Calculated properties

BPSG with an atomic ratio B:P:Si = 3:2:14 (modeled as Si₂₈B₆P₄O₇₅), reaction B-O + H2S → B-SH + H-O of one molecule with one B-O bond, in the reaction product of one representative 1.38 Å bond between the attacked B, bound to 3 O, and the leaving O, bridging 1 B and 1 P at 142° by r²SCAN+rVV10 (remark: the glass is a bond-switching model) → Bader charge on the attacked B atom 2.24 e, Bader effective charge of the departing O atom -1.44 e, net Bader charge on the reacting molecule's S -0.58 e, Bader charge q(H) of the transferred atom 0.68 e
bare ZrN(100), ordered monolayer of the amine C12H27N (R-NH2 → RNH2*, R = dodecyl), 3.18 molecules per nm², 1 per cell by BEEF-vdW on rev-vdW-DF2 geometries (remark: not checked against measurements) → SAM formation energy per molecule vs the unfunctionalized surface and gas-phase precursor (negative if exothermic) -1.38 eV, work function of the surface without the monolayer 2.71 eV
unsupported (-111) nanosheet comprising 6 cationic layers of m-HfO₂ (P21/c), H₂O coverage of 2 per 44 Å² on each side by r²SCAN+rVV10 (remark: not checked against measurements; sensitive to the arrangement of H) → size of the vacuum-level shift from one face to the other 0.00 eV, Δ(E_vac − E_VBM) relative to the bare film (bulk VBM, mean of the two faces) -0.78 eV
θ-Al₂O₃ (space group C2/m), pair made of an aluminum vacancy defect and an interstitial hydrogen atom (Vac_Al–Hᵢ), charge 0, spin 1, on the Al site with 4 O at a mean 1.77 Å, about C1 symmetry, nucleus: Al with 6 O at 1.81 to 1.97 Å, part of the defect, 3.53 Å from the atom with the most spin by r²SCAN on HSE06 geometries (remark: the isotropic part lacks core polarization) → isotropic hyperfine parameter a for ²⁷Al -10.7 MHz, ²⁷Al anisotropic hyperfine constant b (A∥ = a + 2b) 0.31 MHz
gallium zinc oxide (amorphous, 2 Ga per 1 Zn), O atom (neighbours Ga at 1.83 Å (which has 4 O), Ga at 1.87 Å (4 O), Zn at 2.00 Å (4 O)), defect-free, melt-quenched sample 5 by r²SCAN (remark: not checked against measurements; a learned potential made the glass) → initial-state oxygen 1s core-electron binding energy minus its mean value in the film without defects 0.16 eV
AlN(0001), with three F for every four top Al atoms, Cl atom (bonded to Al, and to Al of the surface; Cl-Al 2.56 Å, Cl-surface Al 2.21 Å) of intact adsorbed AlCl3, coverage 1.00 per nm² by r²SCAN+rVV10 (remark: the slab has an unscreened polarization field; partly dissociated, with a bond stretched by over 18%; at best metastable, as a reacted form is lower; a bond of the surface opens) → height along the surface normal, measured from the adsorbate-free slab's topmost heavy atom 0.5 angstrom
interstitial H defect in the near-interface region of an amorphous Al₂O₃/bixbyite In₂O₃(001) stack, host a-Al₂O₃, depth from interface 1: 2.1 Å, bonded neighbors: 1 O at q = +1, 1 Al at q = -1 by r²SCAN (remark: one site in one model; shallow levels aren't counted) → stable charge state across the band gap of bixbyite In₂O₃ 1 e
(10-14) surface of CoCl₂, ligand transfer Cl* + CF3COOH → CF3COO* + HCl, which hands CF3COO to a top Co atom (originally bonded to 5 Cl), simulation cell with a 1.49 nm² cross-section parallel to the surface by rev-vdW-DF2//r²SCAN+rVV10 (remark: r2SCAN+rVV10 missed its lab check on barriers; a lower path may exist) → intrinsic barrier from the adsorbed state 0.84 eV, ETS − E_separated reactants 0.13 eV, Ea,rev (from the adsorbed products) 0.07 eV, overall activation barrier including product desorption (maximum energy increase from any state to a subsequent one) 0.96 eV
freestanding (001)-oriented Hf₀.₅Zr₀.₅O₂ thin film 6 cation layers thick, cut from the ferroelectric orthorhombic Pca2_1 phase, P ∥ c, Hf/Zr layer-ordered, 1×2 supercell, passivated by 2 OH⁻ on the +P face and 2 H⁺ on the −P face, 1 Mg_Hf + 1 V_O per 53 Å², dopants in the top cation layer of the −P face by LDA on r²SCAN+rVV10 geometries (remark: not checked against measurements; includes a lasting rearrangement of the host) → ΔE_sol for host + rock-salt MgO → Mg-doped host + monoclinic HfO₂ -0.274 eV per Mg
Ru(CO)₄ adsorbed on Ru/Si-terminated CsCl-type RuSi(110) precovered with 4.1 I per nm², 0.97 nm² of surface per periodic cell by optB88-vdW//rev-vdW-DF2 (remark: the same calculation in rev-vdW-DF2 missed its lab check on clean surfaces) → ΔE_ads (negative for stable adsorption) -2.35 eV
IrAl intermetallic (space group Pm-3m), rhenium diffusing by the vacancy mechanism, substituting for Ir, as a complex with a vacant Ir site by PBEsol on r²SCAN geometries (remark: not checked against measurements; an upper bound; activation energies built on it missed their lab check) → migration barrier in all three dimensions 5.51 eV, highest saddle-point energy for solute jumps, relative to the most stable solute–vacancy pair 5.20 eV
CoSi2, open step along [11-2] on the (111) surface, fluorite structure, unreconstructed, one layer high by PBEsol (remark: the same calculation in r2SCAN+rVV10 missed its lab check) → step energy ratio β/β_B (per unit length, B = close-packed step with a triangular microfacet) 1.19, isolated-ledge energy per unit length extrapolated from vicinal surfaces with 5.6–13.1 Å wide terraces 202.1 meV/Å
Fe (space group Im-3m), interstitial chlorine atom (Clᵢ), FM, most stable site, Cl supplied by HCl with H₂ evolved by r²SCAN on rescaled RPBE geometries (remark: not checked against measurements; the small cell strains the interstitial, raising its energy; this functional tends to overestimate metals' moments) → E_sol (no ZPE) 4.73 eV, solution energy including RPBE zero-point energy 4.74 eV
titanium aluminum nitride (TiAlN₂) (space group I4₁/amd), interstitial chlorine (Clᵢ) diffusion, at the highest saddle for diffusion within (001) from the kick-out minimum (Cl in the N site), Cl with 2 Al, 4 N and 3 Ti nearest neighbours, displaced N host atoms by r²SCAN → Cl Bader charge -0.94 e, chlorine atomic volume V from Bader partitioning 14.2 Å³
ZnInGaO4 (space group R3m), Mn on In's site, ordered model, charge +1, 3 unpaired electrons by r²SCAN → Mn–O interatomic distance (3 closest O neighbours) 1.96 angstrom, Mn–O stretching force constant for the 3 nearest O neighbors 4.0 eV/Å², manganese–oxygen separation for the 4th to 6th closest neighbouring oxygen atoms 1.97 angstrom, Mn–O stretching force constant for the 4th to 6th nearest O atoms 3.3 eV/Å²
monoclinic ZrO₂, space group P21/c, doped with holmium (6.25% of cation sites) and containing 1.56% compensating oxygen vacancies, σ = 0, single SQS configuration, Zr₃₀Ho₂O₆₃ by r²SCAN (remark: not checked against measurements; 4f levels left out) → calculated bandgap (counting any defect levels) 4.06 eV